First-principles data

[DFT-r2SCAN] anatase TiO2 (I41/amd), Mn on Ti's site, net spin 3 μB at charge 0 and 4 μB at charge -1 (remark: such energies were too low in their lab check): vertical photoionization energy (electron release from charge -1) = 1.28 eV
[DFT-HSE06] AlN, Al_i defect, total spin moment of 0 μB in the +3 charge state and 1 μB in the +2 charge state, with a metastable structure in the +2 charge state (remark: one charge is never the lowest (negative U); such energies were too low in their lab check): vertical photoionization energy (electron release from charge +2) = 3.50 eV, vertical emission energy if radiative (hole capture at charge +2) = 2.09 eV
[DD-r²SCAN] bixbyite In2O3 (Ia-3), C on O's site next to interstitial H, net spin 1 μB at charge 0 and 0 μB at charge -1 (remark: one charge is never the lowest (negative U); such values missed their lab check): vertical photoionization energy (electron release from charge -1) = 1.61 eV
[DFT-HSE06] InGaZnO4 (P2/m, monoclinic), O_i–Al_Ga center, ordered cation arrangement, net magnetization 1 μB (q = -1), 0 μB (q = -2), local-minimum rather than ground-state structure for q = -2 (remark: one charge is never the lowest (negative U); the pair isn't bound at some charges; such energies were too low in their lab check): vertical photoionization energy (electron release from charge -2) = 1.95 eV, vertical emission energy if radiative (hole capture at charge -2) = 1.07 eV
[HISS] monoclinic HfO2, Lu_Hf–F_O center, 3-coordinate O site, mean O–Hf bond length 2.08 Å, spin-only moments 1 μB (charge +1) and 0 μB (charge 0) (remark: the host also self-traps holes; such values missed their lab check): vertical photoionization energy (hole release from charge +1) = 2.23 eV
[HISS] ordered Hf0.5Zr0.5O2 (Pc, monoclinic), Ta_Hf defect, total spin moment of 0 μB in the -3 charge state and 1 μB in the -4 charge state (remark: such values missed their lab check): vertical photoionization energy (electron release from charge -4) = 1.59 eV
[DFT-HSE06] HfSiO4 (I41/amd, tetragonal), Co_Hf defect, total spin moment of 3 μB in the -2 charge state and 2 μB in the -3 charge state (remark: such energies were too low in their lab check): vertical photoionization energy (electron release from charge -3) = 1.23 eV, vertical emission energy if radiative (hole capture at charge -3) = 6.01 eV
[DFT-HSE06] ZnO, vanadium dopant on a Zn site, total spin moment of 1 μB in the +2 charge state and 2 μB in the +1 charge state (remark: such energies were too low in their lab check): vertical photoionization energy (electron release from charge +1) = 2.25 eV, vertical emission energy if radiative (hole capture at charge +1) = 0.29 eV
[HISS] wurtzite BeO, v_O defect, total spin moment of 0 μB in the 0 charge state and 1 μB in the -1 charge state (remark: one charge is never the lowest (negative U); such values missed their lab check): vertical photoionization energy (electron release from charge -1) = 3.21 eV, vertical emission energy if radiative (hole capture at charge -1) = 7.63 eV
[DFT-HSE06] alpha-Al2O3 (R-3c), vacancy of O next to a vacancy of O, net spin 1 μB at charge -1 and 0 μB at charge -2 (remark: such energies were too low in their lab check): vertical photoionization energy (electron release from charge -2) = 1.78 eV, vertical emission energy if radiative (hole capture at charge -2) = 6.33 eV
[HISS] 4H-SiC (P63mc), Sc on Si's site next to a vacancy of Si, on the quasi-cubic site of Si and the quasi-cubic site of Si, net spin 2 μB at charge -1 and 3 μB at charge -2, in a metastable form at charge -2 (remark: the same atoms are lower as another defect; the spin is unsure; a lower electronic state was found; the pair isn't bound at some charges; such values missed their lab check): vertical photoionization energy (electron release from charge -2) = 1.79 eV, vertical emission energy if radiative (hole capture at charge -2) = 1.89 eV
[HISS] diamond cubic Si (Fd-3m), As on Si's site next to Sb on Si's site, net spin 1 μB at charge +1 and 0 μB at charge 0 (remark: it has rearranged away from the named sites; the pair isn't bound at some charges; such values missed their lab check): vertical photoionization energy (electron release from charge 0) = 1.08 eV, vertical emission energy if radiative (hole capture at charge 0) = 0.34 eV